DFT results

* PbTi$_{3}$O$_{7}$(001)/CaSc$_{2}$O$_{4}$(100): r²SCAN+rVV10 with HSE06 band edges valence-band offset (film minus the substrate) 0.353 eV, conduction-band offset (film minus the substrate) -1.56 eV
* Ca$_{3}$PN(110)/CuAlS$_{2}$(101): r²SCAN+rVV10 with HSE06 band edges valence-band offset (film minus the substrate) 1.87 eV, conduction-band offset (film minus the substrate) 0.353 eV